[HSE06-D3(BJ) on r2SCAN+rVV10 geometries] HfSSe(S-Hf-Se)/GaSe in AbbA AcB stacking, HfSSe on top and its atoms listed from the bottom, anion positions in capital letters, lowest plane first, strained to remove the lattice mismatch (remark: not checked against measurements): ΔV (top vacuum − bottom vacuum) = -106.0 mV
[rev-vdW-DF2] untwisted (0°) bilayer of MgBr2 atop GaSe with the bottom-to-top stacking sequence AbbA CaB, anion positions in capital letters, lowest plane first, strained to remove the lattice mismatch (remark: not checked against measurements): ΔV (top vacuum − bottom vacuum) = 125.7 mV, rigid-layer shear mode frequency = 13.6 cm-1, rigid-layer compressional mode frequency = 27.5 cm-1